DFT results

compound; space group; system; method; remark; result
HfTiIr4Zn2; I-4m2; -1.6% biaxial strain in the (001) plane; r2SCAN meta-GGA; -; lattice strain Δd/d0 of the (001) planes 3.009 %
Ba3SiAlSn2; Imm2, no. 44; at the lattice parameters of Ba3GaAlSn2; HISS+SOC; -; average DOS within approximately ±0.2 eV of the Fermi level 0.460 states/eV per atom
CaLaAuGa; P4/nmm, no. 129; -; r2SCAN meta-GGA; doubtful; energy relative to the F-43m ordering 42.79 meV/atom
RbKC2O2; Cmcm, no. 63; uniaxial [010] strain of +1.5%; DFT-LDA; doubtful; mh* (harmonic average over directions) 2.605 m0